Calculated properties

CH3CCH* on Mo(111)
functional: detailed balance with unit sticking on optB88-vdW//rev-vdW-DF2
remark: the same calculation in rev-vdW-DF2 missed its lab check on binding energies
common logarithm of the desorption rate coefficient k_des in s⁻¹ at 200 °C: -13.8
common logarithm of the desorption rate coefficient k_des in s⁻¹ at 300 °C: -8.4
common logarithm of the desorption rate coefficient k_des in s⁻¹ at 400 °C: -4.5

CH3CH2CH2CH3 adsorbed on Ni/Si-terminated NiSi(010) (axes b < a < c)
functional: detailed balance with unit sticking on rev-vdW-DF2
remark: this method missed its lab check on binding energies
common logarithm of the desorption rate coefficient k_des in s⁻¹ at 200 °C: 11.6
common logarithm of the desorption rate coefficient k_des in s⁻¹ at 300 °C: 12.2
common logarithm of the desorption rate coefficient k_des in s⁻¹ at 400 °C: 12.6

AlH2F adsorbed on Ru(0001)
functional: detailed balance with unit sticking on r2SCAN+rVV10//rev-vdW-DF2
remark: the same calculation in rev-vdW-DF2 missed its lab check on binding energies
common logarithm of the desorption rate coefficient k_des in s⁻¹ at 200 °C: -25.5
common logarithm of the desorption rate coefficient k_des in s⁻¹ at 300 °C: -18.2
common logarithm of the desorption rate coefficient k_des in s⁻¹ at 400 °C: -13.1

HCOOH* on Rh(211)
functional: detailed balance with unit sticking on r2SCAN+rVV10//rev-vdW-DF2
remark: the same calculation in rev-vdW-DF2 missed its lab check on binding energies; the slab's lower magnetic state isn't used
common logarithm of the desorption rate coefficient k_des in s⁻¹ at 200 °C: 3.9
common logarithm of the desorption rate coefficient k_des in s⁻¹ at 300 °C: 6.0
common logarithm of the desorption rate coefficient k_des in s⁻¹ at 400 °C: 7.5

SiBr4 adsorbed on Mo/Si-terminated tetragonal MoSi2(110)
functional: detailed balance with unit sticking on RPBE//rev-vdW-DF2
remark: the same calculation in rev-vdW-DF2 missed its lab check on binding energies
common logarithm of the desorption rate coefficient k_des in s⁻¹ at 200 °C: 6.7
common logarithm of the desorption rate coefficient k_des in s⁻¹ at 300 °C: 8.3
common logarithm of the desorption rate coefficient k_des in s⁻¹ at 400 °C: 9.4

HCOOH* on Ir(111)
functional: detailed balance with unit sticking on rev-vdW-DF2
remark: this method missed its lab check on binding energies
common logarithm of the desorption rate coefficient k_des in s⁻¹ at 200 °C: 9.2
common logarithm of the desorption rate coefficient k_des in s⁻¹ at 300 °C: 10.4
common logarithm of the desorption rate coefficient k_des in s⁻¹ at 400 °C: 11.3